Computed values

We ran PBEsol on Rb2ZrCl4Br2 (I4/m, tetragonal) and found that its static dielectric constant is 7.4.